{"formula": "bare Mo(110)", "case": "reaction Mo(MeCp)(CO)2(NO) → O* + C8H7MoNO2* (Mo(MeCp)(CO)2(NO) = dicarbonyl(methylcyclopentadienyl)(nitrosyl)molybdenum) at a full inhibitor layer of (dimethylamino)trimethylsilane (bound by SiMe3(NMe2) → SiC5H14N* + ½ H2; 2.0 per nm²), 1.54 nm² cell", "xc": "r²SCAN+rVV10", "remark": "the inhibitors move aside, over an unknown barrier", "reacting N-O distance at the transition state [Å]": 1.71, "reacting N-Mo distance at the transition state [Å]": 2.13, "reacting O-Mo distance at the transition state [Å]": 1.95}
{"formula": "bare Ru(0001)", "case": "reaction Hf(NO3)4 → HfN4O12* (with its ring open) at a full inhibitor layer of bis(dimethylamino)dimethylsilane (bound by SiMe2(NMe2)2 → SiC6H17N2* + ½ H2; 1.9 per nm²), 1.57 nm² cell", "xc": "r²SCAN+rVV10", "remark": "the inhibitors move aside, over an unknown barrier", "reacting N-O distance at the transition state [Å]": 1.80, "reacting N-Ru distance at the transition state [Å]": 2.11, "reacting O-Ru distance at the transition state [Å]": 3.05}
{"formula": "clean (110) facet of W", "case": "reaction Hf(NO3)4 → HfN4O12* (with its ring open) at a full inhibitor layer of acetic acid (bound by AcOH → C2H3O2* + ½ H2; 7.4 per nm²), less one molecule per cell,, supercell area of 1.48 nm²", "xc": "r²SCAN+rVV10", "remark": "an unconfirmed saddle; the inhibitors move aside, over an unknown barrier", "reacting N-O distance at the transition state [Å]": 1.35, "reacting N-W distance at the transition state [Å]": 3.63, "reacting O-W distance at the transition state [Å]": 1.99}
{"formula": "bare TiN(100)", "case": "reaction Mo(MeCp)(CO)2(NO) → O* + C8H7MoNO2* (Mo(MeCp)(CO)2(NO) = dicarbonyl(methylcyclopentadienyl)(nitrosyl)molybdenum) at a full inhibitor layer of bis(dimethylamino)dimethylsilane (bound by SiMe2(NMe2)2 → SiC4H12N* + C2H6N*; 1.1 per nm²), 1.78 nm² cell", "xc": "r²SCAN+rVV10", "remark": "its electronic state is in doubt", "reacting N-O distance at the transition state [Å]": 1.77, "reacting N-Ti distance at the transition state [Å]": 2.00, "reacting O-Ti distance at the transition state [Å]": 2.99}